Crystal; System; Method; Remark; Result
threefold-coordinated Ge atom with one dangling bond and three Ge neighbours, near the interface between GeO2 and Ge(001); 0.9 Å into the Ge from interface 1, total charge 0, reaction: Ge-H + HCl → Ge-Cl + H2; RPBE; "one path at one site in one model; not checked against measurements"; "forward barrier 1.57 eV; reverse barrier 1.00 eV; reaction energy (final less initial state) 0.57 eV"
Si• with Ge, O and Si back bonds near the interface of HfO2/SiO2 on Si0.5Ge0.5(001) coherently strained to Si; 0.4 Å into the Si0.5Ge0.5 from interface 4, the lower (001) face of Si0.5Ge0.5 against SiO2, total charge -1, reaction: Si-H + H in a bond of the channel → bare Si + H2; r2SCAN meta-GGA; "one path at one site in one model; the bonds that change differ from those named; the same calculation in HSE06 missed its lab check"; "forward barrier 1.40 eV; reverse barrier 0.54 eV; reaction energy (final less initial state) 0.86 eV"
intact Hf–O bond close to the HfO2/Ge(001) interface; 1.8 Å into the amorphous HfO2 from interface 1, the upper (001) face of Ge against HfO2, total charge 0, reaction: among the atoms of Hf-O + HF, a step that breaks O-Hf, O-Hf, O-Hf, O-Hf, Hf-O and O-H and forms O-Hf and O-H; r2SCAN+rVV10; "one path at one site in one model; a more direct path may be much lower; not checked against measurements"; "forward barrier 1.89 eV; reverse barrier 2.44 eV"
Ga dangling bond back-bonded to three N atoms near the HfO2/GaN(0001) interface; 0.7 Å into the GaN from interface 1, the Ga face, (0001), of GaN against HfO2, total charge 0, reaction: Ga-H + HF → Ga-F + H2; HISS; "one path at one site in one model; not checked against measurements"; "forward barrier 0.60 eV; reverse barrier 1.16 eV; reaction energy (final less initial state) -0.56 eV"
SiO2 on Si(001); Si dangling bond (backed by three Si, a centre of the Pb family) near the interface, 0.9 Å into the Si from interface 1, total charge 0, reaction: Si-H + HF → Si-F + H2; HISS; "one path at one site in one model; not checked against measurements"; "forward barrier 1.64 eV; reverse barrier 2.42 eV; reaction energy (final less initial state) -0.78 eV"
Si dangling bond backed by O_2Ge in the interface region of SiO2 on the Ge(001) substrate; 1.1 Å into the amorphous SiO2 from interface 2, total charge 0, reaction: Si• + HCl → Si-Cl + H; r2SCAN meta-GGA; "one path at one site in one model; not checked against measurements"; forward barrier 0.28 eV
As• defect bonded to one each of Al, Ga and In near the Al2O3/In0.5Ga0.5As(001) (As-terminated) interface; 1.1 Å into the In0.5Ga0.5As from interface 1, the upper As-terminated (001) face of In0.5Ga0.5As against Al2O3, total charge 0, reaction: among the atoms of As• + NH3, a step that breaks As-As and N-H and forms As-H and As-N; r2SCAN meta-GGA; "one path at one site in one model; a more direct path may be much lower; not checked against measurements"; "forward barrier 1.10 eV; reverse barrier 0.40 eV"
Si dangling bond backed by three C near the nitrided SiO2/4H-SiC interface on the polar faces; 0.7 Å into the 4H-SiC from interface 1, the Si face, (0001), of 4H-SiC against nitrided SiO2, total charge -1, reaction: Si-H + H in a bond of the channel → bare Si + H2; r2SCAN meta-GGA; "one path at one site in one model; only one step of a longer route, starting from an intermediate; the same calculation in HSE06 missed its lab check"; "forward barrier 1.49 eV; reverse barrier 0.78 eV; reaction energy (final less initial state) 0.71 eV"
trivalent Si center back-bonded to two Si atoms and one O atom near the Si(001)/HfSiO4 interface; 0.6 Å into the Si from interface 2, the lower (001) face of Si against HfSiO4, total charge 0, reaction: Si-H + HF → Si-F + H2; RPBE; "one path at one site in one model; an end point may not be fully relaxed; more than one step, with one saddle converged; HSE06 and r2SCAN have different tops; not checked against measurements"; "forward barrier 1.28 eV; reverse barrier 1.94 eV"
regular Si–O bond near the SiO2/Si0.5Ge0.5(001) interface, with the Si0.5Ge0.5 strained to Si; 0.6 Å into the Si0.5Ge0.5 from interface 1, total charge 0, reaction: Si-O + H2O → Si-OH + H-O; r2SCAN+rVV10; "one path at one site in one model; not checked against measurements"; "forward barrier 1.62 eV; reverse barrier 0.55 eV; reaction energy (final less initial state) 1.08 eV"
dangling bond on a Ge atom back-bonded to two Ge and one Si, near the interface between SiO2 and unstrained Si0.25Ge0.75(001); 0.5 Å into the Si0.25Ge0.75 from interface 2, total charge 0, reaction: Ge-H + H′2 → Ge-H′ + HH′; RPBE; "one path at one site in one model; the same calculation in HSE06 missed its lab check"; "forward barrier 2.82 eV; reverse barrier 2.01 eV; reaction energy (final less initial state) 0.81 eV"
vacant O site near the interface of orthorhombic-phase HfO2(100) on amorphous SiO2; 5.0 Å into the amorphous SiO2 from interface 1, total charge 0, reaction: Si-Si + a free H atom → Si• + H-Si, or a bridge of H; r2SCAN meta-GGA; "one path at one site in one model; an end point may not be fully relaxed; may include a change elsewhere in the stack; the start is hardly a minimum; not checked against measurements"; "forward barrier 0.00 eV; reaction energy (final less initial state) -1.44 eV"
oxygen vacancy near the Si4O5N2/Si(001) interface; 1.3 Å into the Si from interface 2, total charge +1, reaction: Si-H-Si → Si-Si + H on a nearby anion; HSE06 hybrid DFT; "one path at one site in one model; not checked against measurements"; forward barrier 1.39 eV
an O vacancy near the interface of SiO2 on the polar faces of GaN; 2.8 Å into the amorphous SiO2 from interface 2, the N face, (000-1), of GaN against SiO2, total charge 0, reaction: Si-Si + H2 → Si-H + H-Si; HISS; "one path at one site in one model; not checked against measurements"; "forward barrier 1.08 eV; reverse barrier 3.28 eV; reaction energy (final less initial state) -2.19 eV"
missing O atom near the interface of amorphous La2O3 with amorphous SiO2; 5.9 Å into the amorphous SiO2 from interface 1, total charge 0, reaction: Si-Si + H2O → Si-OH + H-Si; r2SCAN meta-GGA; "one path at one site in one model; not checked against measurements"; "forward barrier 1.12 eV; reverse barrier 2.37 eV; reaction energy (final less initial state) -1.24 eV"
near-interfacial In DB backed by one O and two P in the Al2O3/InP(001) heterostructure (In-terminated substrate); 0.4 Å into the InP from interface 2, the lower cation-terminated (001) face of InP against Al2O3, total charge 0, reaction: In• + HCl → In-Cl + H; HSE06 hybrid DFT; "one path at one site in one model; the dangling bond's spin starts on another atom; the released atom ends up bonded, not free; may include a change elsewhere in the stack; not checked against measurements"; "forward barrier 0.28 eV; reverse barrier 1.63 eV; reaction energy (final less initial state) -1.35 eV"